Calculated properties

Ni3Ti-type HfPd₃; DFT (PBEsol); DOS near E_F (about ±0.4 eV) 0.152 states/eV per atom
CsCl-type CoSi [Pm-3m], spins ferromagnetic; DFT (PBEsol); DOS near E_F (about ±0.4 eV) 0.690 states/eV per atom; degree of spin polarisation around E_F -37.54 %; largest local spin magnetic moment μ_spin 0.521 μB
BaPbTiNbO₆ [No. 139], at 3 GPa; hybrid DFT (HSE06); DOS near E_F (about ±0.4 eV) 0.181 states/eV per atom
TiHfZrTaSe₈ [No. 8], at 1 GPa; r2SCAN+D3(BJ); DOS near E_F (about ±0.4 eV) 0.333 states/eV per atom
ZrW₂AlC₂ [No. 194]; DFT (PBEsol) (remark: doubtful: the average over energy may be far from the value at the Fermi level itself, and can even change the other way); DOS near E_F (about ±0.4 eV) 0.443 states/eV per atom
V11Cr [Cmmm]; DFT (r2SCAN); DOS near E_F (about ±0.4 eV) 1.477 states/eV per atom
Au₉ZnGa₂ [No. 123]; LDA (VWN); DOS near E_F (about ±0.4 eV) 0.386 states/eV per atom
Fe₈Si [No. 139], in the ferromagnetic phase; DFT (PBEsol); DOS near E_F (about ±0.4 eV) 1.380 states/eV per atom; degree of spin polarisation around E_F 3.81 %; Hill-averaged shear modulus G_H 149.4 GPa; isotropic Young's modulus in the Voigt–Reuss–Hill (VRH) scheme 355.9 GPa; elastic modulus C11 406.1 GPa; elastic modulus C12 57.62 GPa
Sn3Si5C6Ge2 [P3m1], +1.6% biaxial strain in the (0001) plane; hybrid DFT (HSE06); DOS near E_F (about ±0.4 eV) 0.081 states/eV per atom
MnFe₈Pd₂Ni [No. 25], uniaxial strain ε = -1.2% along [001]; DFT (PBEsol) (remark: doubtful); DOS near E_F (about ±0.4 eV) 1.125 states/eV per atom; degree of spin polarisation around E_F -21.34 %; largest local spin magnetic moment μ_spin 2.652 μB; energy difference ΔE with respect to the unstrained lattice 0.780 meV/atom; applied uniaxial stress (σ > 0 for tension) -1.659 GPa
Ba₃SrFe₂Se₉ [No. 156], at 1.5 GPa; HSE12s (remark: not the ground state); DOS near E_F (about ±0.4 eV) 0.321 states/eV per atom; degree of spin polarisation around E_F -1.82 %; largest local spin magnetic moment μ_spin 3.885 μB
Ga2Al5P4Bi3 [R3m]; optPBE-vdW; DOS near E_F (about ±0.4 eV) 0.118 states/eV per atom
ZrMn₂Zn₃ [No. 123]; r2SCAN-L; DOS near E_F (about ±0.4 eV) 0.587 states/eV per atom; largest local spin magnetic moment μ_spin 3.499 μB
ordered Sr₃Al₀.₅Ga₀.₅O [No. 139]; DFT (r2SCAN); DOS near E_F (about ±0.4 eV) 0.665 states/eV per atom
Ti₂Co₃NiAl₁₀ [No. 38], uniaxial strain ε = +1.6% along [010]; AM05; DOS near E_F (about ±0.4 eV) 0.482 states/eV per atom
La₄AgS₇ [No. 12], (010) biaxial strain, ε = +2.4%; OFR2 (remark: doubtful: a missing or small moment may come from starting with too little spin, or none); DOS near E_F (about ±0.4 eV) 0.066 states/eV per atom